crystal  symmetry  system  theory  result
Nb5GaSb2  C2/c  Zn substituting for Ga, 1 in 4  GGA-PBEsol  density of states within about 0.4 eV of the Fermi level 0.589 states/eV per atom
Hf4FeZn3  P4/mmm  neutral Fe vacancy, 32-atom cell  GGA-PBEsol  density of states within about 0.4 eV of the Fermi level 0.579 states/eV per atom; spin polarisation near the Fermi level 6.38 %; net spin moment of the cell 0.622 μB; largest spin moment on one atom 0.876 μB
LaCo  R3̄m, No. 166  -  HSE12  density of states within about 0.4 eV of the Fermi level 0.665 states/eV per atom
Na₄TcO₅  I4, No. 79  neutral Na vacancy, cell size N_atoms = 30  r²SCAN  density of states within about 0.4 eV of the Fermi level 0.407 states/eV per atom
Sc5Pt4Ga  P4/mmm  Al substituting for Ga, 1 in 4  GGA-PBEsol  density of states within about 0.4 eV of the Fermi level 0.603 states/eV per atom
TaSi₂  P3₁12, No. 151  Ta-site Pd, 1 in every 9 substituted  LDA  density of states within about 0.4 eV of the Fermi level 0.307 states/eV per atom
Hf₂TiN₂  C2/m, No. 12  -  r²SCAN  density of states within about 0.4 eV of the Fermi level 0.405 states/eV per atom
BaSb₃  C2/m, No. 12  Sb-site Si (3-fold site), 1 in every 24 substituted  HSE  density of states within about 0.4 eV of the Fermi level 0.115 states/eV per atom
Sr2Pt3AgAl4  P-4m2  La substituting for Sr, 1 in 8  GGA-PBEsol  density of states within about 0.4 eV of the Fermi level 0.571 states/eV per atom
Sr2MgAg  Fm-3m  -  r²SCAN  density of states within about 0.4 eV of the Fermi level 0.787 states/eV per atom
TaNb₂WC₃  R3m, No. 160  -  GGA-PBEsol  density of states within about 0.4 eV of the Fermi level 0.433 states/eV per atom
BaAgIn₆  P4/mmm, No. 123  neutral Ba vacancy, cell size N_atoms = 32  GGA-PBEsol  density of states within about 0.4 eV of the Fermi level 0.352 states/eV per atom